Calculated properties

Task: estimate the r²SCAN result for a Ga atom (bonded to 4 O at 1.80 to 1.89 Å) in InGaZnO4 (amorphous, low density, 5.24 g/cm³) (defect-free, quenched sample 6) (remark: such values missed their lab check; a learned potential made the glass; the sign means little, as η is near 1).
Answer: quadrupole interaction constant C_Q of the ⁷¹Ga nucleus 14.6 MHz and asymmetry parameter of the nuclear quadrupole interaction 0.92

Q: What does HSE06 on r2SCAN geometries give for a Ga atom (bonded to 4 O; 2.32 Å from the defect) at interstitial H (charge -1; as a hydroxyl; nearest metals Ga at 2.3 Å, In at 2.4 Å, In at 2.4 Å, Zn at 2.5 Å and Ga at 2.5 Å) in amorphous In-Ga-Zn-O (In:Ga:Zn = 2:2:1) (remark: such values missed their lab check; a learned potential made the glass; it may ionize in a larger cell; metals trap two of the electrons, and in HSE06 such forms are almost never as stable as charge +1)?
A: The quadrupole interaction constant C_Q of the ⁷¹Ga nucleus is 17.6 MHz.

Q: What does LAK on r2SCAN geometries give for a Ga atom (bonded to 4 O; 3.42 Å from the defect) at an O vacancy (charge 0; the missing O was bonded to 3 Ga; nearest metals Ga at 1.4 Å, Ga at 1.6 Å, Ga at 2.1 Å, Ga at 3.0 Å and Ga at 3.4 Å) in amorphous form of Ga2O3 (remark: such values missed their lab check; a learned potential made the glass)?
A: The quadrupole interaction constant C_Q of the ⁷¹Ga nucleus is -13.4 MHz.

Task: estimate the LAK on r2SCAN geometries result for a Ga atom (bonded to 4 O; to 5 O without the defect; 2.44 Å from the defect) at interstitial H (charge -1; as a hydroxyl; nearest metals Ga at 2.4 Å, Ga at 2.4 Å, Ga at 2.6 Å, In at 2.9 Å and In at 3.1 Å) in amorphous ternary oxide containing indium and gallium in a mole ratio of 1 to 1 (remark: such values missed their lab check; a learned potential made the glass; it may ionize in a larger cell; metals trap two of the electrons, and in HSE06 such forms are almost never as stable as charge +1; includes a lasting rearrangement of the glass).
Answer: quadrupole interaction constant C_Q of the ⁷¹Ga nucleus 8.8 MHz